Calculated properties

| Compound | Space group | System | Theory | Remark | Result |
|---|---|---|---|---|---|
| Sc₂CoZn | P4/mmm | (0 0 1) surface plane | DFT (r2SCAN) | on the Sc side of (001), next to Co and Sc | energy of H2's fragments side by side in r2SCAN -1.38 eV |
| Ba2SrO3 | Immm | - | r2SCAN0 | - | calculated least direct gap 4.49 eV; density 5.78 g/cm³; energy above competing phases 22 meV/atom |
| GaNbO₃ | C2/m | - | DFT (r2SCAN) | - | volume 17.1 Å³/atom |
| CaCuSi2 | Cmcm | - | DFT (r2SCAN) | - | density 3.80 g/cm³; energy above competing phases 39 meV/atom; cohesive energy 4.25 eV/atom; states at Fermi level 0.26 per eV per atom |